First-principles data

A neutral Pb vacancy (site 3 of 5) in Pb8Se3Te5 (P2/m) (32-atom cell, from the pure elements) was studied in DFT (PBEsol), where its defect formation energy equals 2.0 eV. Within r2SCAN meta-GGA, neutral Nb on the Ta site (Nb_Ta) (site 2 of 3) in orthorhombic Nb7Ta5 (Cmmm) (Nb-rich limit, 24-atom supercell) is found to have a defect formation energy of 0.0 eV. Within r2SCAN meta-GGA, triclinic SnInCuTeSe3 (P1) is found to have a mean electron mass of 0.10 electron masses. orthorhombic GaNi5FeMn (Amm2) was studied in DFT (PBEsol) (remark: doubtful), where its density equals 8.951 g/cm³. Within r2SCAN+D3(BJ), AlIn3Se4 (Cm) is found to have a mean distance from In to its 4 nearest neighbours of 2.668 Å and a mean distance from Al to its 4 nearest neighbours of 2.512 Å. Within SevenNet-l3i5 (machine-learned potential), ZrTa2NbN4 (P-6m2) is found to have a volume of 11 Å³ per atom. tetragonal AlMgCo2 (I4/mmm) was studied in PBEsol+DMFT, where its computed band gap equals 0.0 eV. Within r2SCAN meta-GGA, monoclinic NbTa5Li2O16 (Pc) is found to have a volume of 11 Å³ per atom. A neutral Al monovacancy (V_Al) in monoclinic AlBrI2 (Cm) (36-atom simulation cell) was studied in DFT-LDA (remark: doubtful), where its net spin moment of the cell equals 0.033 μB and its largest spin moment on one atom equals 0.006 μB. Within GAM, the (11-20) surface plane of trigonal Zn2Ag2CaBa (P-3m1) (slab thickness = 4.7 Å) is found to have a work function of 3.1 eV. Within HSE06 hybrid DFT, a neutral Zn interstitial (Zn_i) in monoclinic ZnY6Se5 (C2/m) (36-atom simulation cell) is found to have a density of states within about 0.4 eV of the Fermi level of 0.315 states/eV per atom. Within MACE-MPA-0 (machine-learned potential), tetragonal Sn3Ba (I4/mmm) is found to have an energy of formation of -0.4 eV per atom. Experimentally, Sn3Ba (P63/mmc) has a formation enthalpy of -189 kJ/mol (relative to gray tin). Within rVV10, a Cl dopant on a S site (Cl_S) (site 1 of 4) in monoclinic SnW3S4Se4 (Pm) (substitution level 1/8) is found to have a substitution energy of 0.9 eV. monoclinic Sn3Pt7 (C2/m) was studied in DFT (PBEsol), where its density of states within about 0.2 eV of the Fermi level equals 0.255 states/eV per atom, its shear modulus (Hill average) equals 57.82 GPa, its Young's modulus (Hill average) equals 157.6 GPa, its Poisson's ratio (Hill average) equals 0.363, its longitudinal speed of sound in a polycrystal equals 3.954 km/s and its transverse speed of sound in a polycrystal equals 1.833 km/s. A neutral Al monovacancy (V_Al) (site 2 of 2) in rhombohedral AlRuBa2O6 (R-3m) (40-atom simulation cell) was studied in PBEsol+DMFT (remark: not the ground state), where its largest lasting moment of a d shell in the paramagnet equals 2.253 μB and its largest instantaneous moment of a d shell equals 2.599 μB. W substituting for Ta in Zr2TaRh (P4/mmm) (1 in 8) was studied in DFT (PBEsol), where its substitution energy equals 0.1 eV.